r2SCAN+rVV10 gives C₂₀H₁₄N₂ (space group P-1, #2) a mean Bader basin volume V_Bader of C of 11.8 Å^3, a mean Bader basin volume V_Bader of H of 6.0 Å^3 and a mean Bader basin volume V_Bader of N of 15.4 Å^3.

r2SCAN+rVV10 predicts that PtSO₄ (space group Ibam, #72) has a mean Bader basin volume V_Bader of Pt of 20.0 Å^3, a mean Bader basin volume V_Bader of S of 3.5 Å^3 and a mean Bader basin volume V_Bader of O of 12.7 Å^3.

DFT-r2SCAN predicts that AgMg₁₆Sr₂ (space group R3m, #160) has a mean Bader basin volume V_Bader of Sr of 23.5 Å^3, a mean Bader basin volume V_Bader of Mg of 17.6 Å^3 and a mean Bader basin volume V_Bader of Ag of 40.2 Å^3.

DFT-r2SCAN gives AgIrO4 (space group P-1) a mean Bader basin volume V_Bader of Ag of 17.0 Å^3, a mean Bader basin volume V_Bader of Ir of 11.3 Å^3 and a mean Bader basin volume V_Bader of O of 11.7 Å^3.

DFT-r2SCAN predicts that IrRhNi₃ (space group P-1, #2) has a mean Bader basin volume V_Bader of Ni of 10.3 Å^3, a mean Bader basin volume V_Bader of Rh of 13.9 Å^3 and a mean Bader basin volume V_Bader of Ir of 15.8 Å^3.

r2SCAN+rVV10 gives La₅Sb₃Br (space group P6₃/mcm, #193) a mean Bader basin volume V_Bader of La of 25.3 Å^3, a mean Bader basin volume V_Bader of Sb of 39.4 Å^3 and a mean Bader basin volume V_Bader of Br of 26.9 Å^3.

r2SCAN+U gives Mn₃Sr₄O₁₀ (space group Cmce, #64) a mean Bader basin volume V_Bader of Sr of 16.1 Å^3, a mean Bader basin volume V_Bader of Mn of 6.5 Å^3 and a mean Bader basin volume V_Bader of O of 13.0 Å^3.

r2SCAN+rVV10 gives NpH2Br8 (space group C2/m) a mean Bader basin volume V_Bader of Np of 17.5 Å^3, a mean Bader basin volume V_Bader of H of 5.4 Å^3 and a mean Bader basin volume V_Bader of Br of 37.5 Å^3.

r2SCAN+U+rVV10 gives CuAgCsCl₄ (space group P2₁/m, #11) a mean Bader basin volume V_Bader of Cs of 36.6 Å^3, a mean Bader basin volume V_Bader of Ag of 19.1 Å^3, a mean Bader basin volume V_Bader of Cu of 12.0 Å^3 and a mean Bader basin volume V_Bader of Cl of 29.2 Å^3.

DFT-r2SCAN gives La2Pt4InSn (space group P-3m1) a mean Bader basin volume V_Bader of La of 20.6 Å^3, a mean Bader basin volume V_Bader of Pt of 24.0 Å^3, a mean Bader basin volume V_Bader of In of 18.8 Å^3 and a mean Bader basin volume V_Bader of Sn of 20.6 Å^3.

r2SCAN+rVV10 predicts that UOBr₄ (space group I4/m, #87) has a mean Bader basin volume V_Bader of U of 16.5 Å^3, a mean Bader basin volume V_Bader of O of 15.3 Å^3 and a mean Bader basin volume V_Bader of Br of 37.4 Å^3.

r2SCAN+U+rVV10 gives NiBr₂ (space group R-3m, #166) a mean Bader basin volume V_Bader of Ni of 11.0 Å^3 and a mean Bader basin volume V_Bader of Br of 30.0 Å^3.